Simulation summary

α-aluminium oxide, C substitutional on Al (C_{Al}), charge 0, spin 1/2, about C3 symmetry / DD-PBE0 on HSE06 geometries / summed spin population Σρ(Al) 0.04 electrons / summed spin population Σρ(C) 0.72 electrons / summed spin population Σρ(O) 0.24 electrons